rev-vdW-DF2 run on AlH3(N(CH3)3) adsorbed on Ru(0001) precovered with 2.5 acac per nm², 1.59 nm² cell, acac: acetylacetonate finished: nearest surface Ru distance from adsorbate Al = 2.42 Å, nearest surface Ru distance from adsorbate H = 1.70 Å, intramolecular Al–N bond length of the adsorbed species = 2.04 Å, intramolecular C–N bond length of the adsorbed species = 1.49 Å, longest Al-H bond length in the adsorbate = 1.81 Å
rev-vdW-DF2 run on Al(EtCp)Cl adsorbed on Al/Ru-terminated RuAl(110) (remark: an adsorbate's ring lies on the surface, and has nearly left its metal; some starts fell apart, so it may be short-lived) finished: nearest surface Ru distance from adsorbate Al = 2.50 Å, shortest bond from adsorbate Al to surface Al = 2.60 Å, nearest surface Ru distance from adsorbate C = 2.23 Å, nearest surface Al distance from adsorbate C = 2.37 Å, length of the longest C-C bond within the adsorbed species = 1.53 Å, intramolecular Al–C bond length of the adsorbed species = 2.18 Å